First-principles data

crystal; system; theory; remark; ⟨q_Bader⟩ of cations in cation layer 1 (numbered from the surface that P points to) [e]; ⟨q_Bader⟩ of cations in cation layer 2 (numbered from the surface that P points to) [e]; ⟨q_Bader⟩ of cations in cation layer 3 (numbered from the surface that P points to) [e]; ⟨q_Bader⟩ of cations in cation layer 4 (numbered from the surface that P points to) [e]; ⟨q_Bader⟩ of cations in cation layer 5 (numbered from the surface that P points to) [e]; ⟨q_Bader⟩ of cations in cation layer 6 (numbered from the surface that P points to) [e]
a free-standing (001) film of 6 cation layers cut from polar orthorhombic (Pca21) HfO2; polar axis c, in-plane lattice relaxed, with areas as cut, with 1 × (OH⁻ added on the positive face and H⁺ added on the negative face) per 26 Å² cell; r2SCAN+rVV10; not checked against measurements; 2.62; 2.66; 2.66; 2.66; 2.66; 2.62